Calculated properties

When Mn4Nb5V in P4/mmm is calculated with r²SCAN, the E_form is 0.03 eV/atom. When Pt3SiSr4 in Pmm2 is calculated with r²SCAN, the E_form is -0.82 eV/atom. When SbSBr in Pnma is calculated with r2SCAN+rVV10, the E_form is -0.52 eV/atom. When Ca2GaBiP in P21/m is calculated with r2SCAN+rVV10, the E_form is -0.86 eV/atom. We ran r²SCAN on Ga3Ir2Rh in P4/mmm and found that its E_form is -0.53 eV/atom. We ran r2SCAN+rVV10 on AgSbTe in C2/m and found that its E_form is -0.03 eV/atom. We ran r²SCAN on ZrNbAlC in P-6m2 and found that its E_form is -0.67 eV/atom. We ran r2SCAN+U+rVV10 on Cl6CrMgPb in Cc and found that its E_form is -1.60 eV/atom. We ran r²SCAN on CoFe4PtSi2 in P-4m2 and found that its E_form is -0.33 eV/atom. When AmTa3O9 in P21/m is calculated with r²SCAN, the E_form is -3.19 eV/atom. When lanthanum aluminum germanide in P6_3/mmc is calculated with r²SCAN, the E_form is -0.78 eV/atom. When InIr8La3 in R3m is calculated with r²SCAN, the E_form is -0.57 eV/atom. When Ca2O6RhV in P2_1/c is calculated with r²SCAN, the E_form is -2.52 eV/atom. When Ga2HgO4 in Fd-3m is calculated with r²SCAN, the E_form is -1.56 eV/atom. We ran r²SCAN on RuScSn in Cmcm and found that its E_form is -0.56 eV/atom. We ran r2SCAN+rVV10 on I6In2PuRb in R3 and found that its E_form is -1.07 eV/atom. When Ba3Ir4Ge4 in I-43m is calculated with r²SCAN, the E_form is -0.61 eV/atom. When MnAl6Si4O19 in P21/m is calculated with r2SCAN+U, the E_form is -3.06 eV/atom. We ran r2SCAN+rVV10 on C28H22N4 in P-1 and found that its E_form is 0.03 eV/atom. We ran r2SCAN+rVV10 on Au3Ba2Sb4Sc in P-4m2 and found that its E_form is -0.77 eV/atom. We ran r2SCAN+U on LiPuO2 in P21/c and found that its E_form is -2.92 eV/atom. When Ba4GaZn3 in Pmm2 is calculated with r²SCAN, the E_form is -0.26 eV/atom. We ran r2SCAN+rVV10 on Cl6CsLiPb in P312 and found that its E_form is -1.52 eV/atom. When ScTiAu4Ga2 in P4/mmm is calculated with r²SCAN, the E_form is -0.48 eV/atom. We ran r²SCAN on Heusler AlRu2Ta and found that its E_form is -0.83 eV/atom. We ran r²SCAN on TiPd4Pt in C2/m and found that its E_form is -0.48 eV/atom. When Po2RbSc in R-3m is calculated with r2SCAN+rVV10, the E_form is -1.20 eV/atom. We ran r²SCAN on EuRu2GeAs in I4mm and found that its E_form is -0.72 eV/atom. When MnTe4Zn3 in P-43m is calculated with r2SCAN+rVV10, the E_form is -0.53 eV/atom. When Cl5LiPu in C2/c is calculated with r2SCAN+U, the E_form is -2.00 eV/atom. We ran r2SCAN+rVV10 on Ag3BrCl2 in Cc and found that its E_form is -0.56 eV/atom. When Cu12Pd3Rh in P4/mmm is calculated with r²SCAN, the E_form is -0.06 eV/atom.